compound & symmetry & method & calculated smallest direct gap [eV] \\
\hline
ordered Ga0.5Al0.5As & Pmn21 & GW (G0W0@PBE) & 1.823 \\
sodium sulphide (Na2S) & P42/mnm & LDA+SOC & 1.791 \\